First-principles data

## clean (0001) surface of cobalt, band of the symmetric C-H stretch of CH2 bonded to C and S (one mode per cell) at the reacting site after the step EtSH → SEt* + H* (EtSH dissociates at a bond to H), 0.8 nm² supercell
r2SCAN+rVV10 results
remark: not checked against measurements; the product may have lower forms
integrated IR absorption intensity per cell, polarised along the surface normal: 0.3 km/mol

## a-SiO<sub>2</sub> terminated by OH at an areal density of 4.1 nm⁻², band of the O-H stretch of hydrogen-bonded OH bonded to Si (the lower in wavenumber of 2 such; one mode per cell) at the reacting site after the step O-H* + O-Hf(C5H5)(NMe2)2* → (O)2Hf(C5H5)(NMe2)* + HNMe2 (earlier: HfCp(NMe2)3 binds at O-H and loses NMe2 as HNMe2), 1.5 nm² supercell
PBEsol results
remark: not checked against measurements; one small patch, and a learned potential made the glass; the product may have lower forms; rough, from few k-points
per-cell infrared absorption intensity summed over x and y in the surface plane: 1400 km/mol

## β-Si3N4(0001) with 6.0 NH2 and 6.0 NH per nm², band of the antisymmetric C-H stretch of CH3 bonded to N (the 3rd highest in wavenumber of 3 such; 4 modes per cell) at the reacting site after the step N-H* + HfCp(NMe2)3 → N-Hf(C5H5)(NMe2)2* + HNMe2, 1.5 nm² cell
rev-vdW-DF2 results
remark: not checked against measurements; the product may have lower forms
integrated IR absorption intensity per cell, polarised along the surface normal: 21 km/mol

## bare Si(001) slab with the (2×1) reconstruction, band of the wag of SiH2 bonded to Ge and Si (one mode per cell) at the reacting site after the step Si2H6(g) → Si2H5* + H* (at neighbouring atoms of two dimers in one row (bare Si and bare Ge)), 2.4 nm² supercell
rev-vdW-DF2 results
remark: not checked against measurements; the product may have lower forms
integrated IR absorption intensity per cell, polarised along the surface normal: 20 km/mol

## a-InGaZnO<sub>4</sub> terminated by OH at an areal density of 6.9 nm⁻², band of the bend of OH bonded to Ga (the higher in wavenumber of 2 such; one mode per cell), 1.2 nm² supercell
rev-vdW-DF2 results
remark: not checked against measurements; one small patch, and a learned potential made the glass
integrated IR absorption intensity per cell, polarised along the surface normal: 13 km/mol

## fluorinated rutile GeO2(110), with 5.6 terminal F and 5.6 bridging F per nm², band of the Ge-F stretch of F bonded to Ge (6 modes per cell), 1.1 nm² cell
r2SCAN+rVV10 results
remark: not checked against measurements
integrated IR absorption intensity per cell, polarised along the surface normal: 200 km/mol

## H-passivated Si<sub>0.5</sub>Ge<sub>0.5</sub>(100)-2×1 surface with one H atom per dimer atom, band of the rock of CH3 bonded to N (mixed with the antisymmetric deformation of CH3 bonded to N; the highest in wavenumber of 3 such; 3 modes per cell) at the reacting site after the step Si-H* + Hf(NMe2)4 → Si-Hf(NMe2)3* + HNMe2, 1.2 nm² supercell
PBEsol results
remark: not checked against measurements; one random arrangement of the alloy; the product may have lower forms
integrated IR absorption intensity per cell, polarised along the surface normal: 16 km/mol

## OH/H-terminated Ge(100)-(2×1) (one of each per dimer, all OH on the same side of the dimer row), band of the twist of CH2 bonded to C and N (mixed with the wag of CH2 bonded to C and N; the higher in wavenumber of 2 such; one mode per cell) at the reacting site after the step O-H* + Hf(NEtMe)4 → O-Hf(NEtMe)3* + HNEtMe, 1.3 nm² supercell
PBEsol results
remark: not checked against measurements; the product may have lower forms
integrated IR absorption intensity per cell, polarised along the surface normal: 6.8 km/mol